| crystal | theory | remark | migration barrier of the pair of substitutional Mg and a vacancy on Cu sites (along [1-10]) [eV] | migration barrier of the pair of substitutional Mg and a vacancy on Cu sites (along [11-4]) [eV] |
|---|---|---|---|---|
| Mg diffusion in the Σ9 symmetric tilt grain boundary of fcc Cu with (221) boundary plane and [1-10] tilt axis | RPBE | the same calculation in r2SCAN missed its lab check | 0.70 | 1.11 |